According to RPA@r²SCAN, tetragonal La2PoTe [P4/mmm] has an energy of mixing from LaPo and LaTe in the Fm-3m structure of 8.152 meV/atom.